We ran DFT (PBEsol) on NaLi2AgI4 [I-42m] (-4.5% uniaxial strain along [110], other dimensions held) and found that its static εr is 5.1.

We ran DFT (PBEsol) on Ga2AlPAs2 [P3m1] (remark: doubtful) and found that its static εr is 13.7.

When Lu4InGaN6 [P2/m] is calculated with DFT (PBEsol) (remark: doubtful), the static εr is 63.5.

We ran DFT (r2SCAN) on chalcopyrite MgSiP2 [#122] ([100], [001] shear strain component = +2.25%) and found that its static εr is 10.1.

When Si2CN4 [#41] ([001], [100] shear strain component = +1.5%) is calculated with DFT (PBEsol), the static εr is 6.7.

We ran DFT (PBEsol) on SnGeSiN4 [#74] (remark: doubtful) and found that its static εr is 17.4.

We ran DFT (PBEsol) on Na2PbCdCl6 [R3] (+1.5% uniaxial strain along [1-100]) and found that its static εr is 10.5.

When SrBi2SnO6 [#146] is calculated with DFT (PBEsol), the static εr is 36.9.

When Be2Sn2PAs3 [C2] is calculated with DFT (PBEsol) (remark: doubtful), the static εr is 14.9.

When Na3Bi2SbTe6 [#12] is calculated with DFT (r2SCAN), the static εr is 53.6.

When cubic SrHfO3 [Pm-3m] (at 10 GPa) is calculated with BLYP, the static εr is 189.9. As measured, SrHfO3 (Pnma) at ambient pressure has a static permittivity of 31 (ceramic, at 1 MHz).

We ran DFT (r2SCAN) on β-Si3N4 [#176] (-2.25% [11-20] uniaxial strain, lateral dimensions fixed) and found that its static εr is 7.7. Experimentally, unstrained Si3N4 (β, P63/m) has a static permittivity of 7.9 (ceramic, 298 K).

When rhombohedral Ca3SiO5 [R3m] (-0.5% uniaxial strain along [0001]) is calculated with DFT (r2SCAN), the static εr is 9.5.

We ran DFT (r2SCAN) on Mg3Te2S [Cc] (+1.5% biaxial strain in the (001) plane) and found that its static εr is 7.4.

When Sc2GaAl2N5 [R3m] (on the lattice of Sc2InAl2N5) is calculated with DFT (r2SCAN), the static εr is 64.9.

We ran DFT (PBEsol) on In2SnO5 [#63] and found that its static εr is 11.1.